Calculated properties

* Mg2Zn3Se3TeS (space group Cm): TASK CBM effective mass 0.23 m_e
* Cu2CdGeSSe3 (space group Cm): LAK CBM effective mass 0.10 m_e